DFT results

formula, symmetry, case, functional, mean in-plane tensile surface stress [N/m]
C6H2Cl4InN2S4, Cmcm, "(010) surface, ending in 2 N over 4 S and 2 Cl", r2SCAN+rVV10, 0.0
(110)-oriented Y5Rh4Ir surface, #123, Y5Rh4Ir termination above Y5Rh4Ir, r2SCAN, 2.5
(101)-oriented GdTi2O5 surface, #55, "Ti termination above GdO2, pattern: 1 of 2 that end so", r2SCAN+U, -0.3
MnV4Se8, F-43m, "(110) surface, ending in Se (out of VSe) over half a plane of Se, V (out of VSe) and MnV2Se4", r2SCAN, 0.3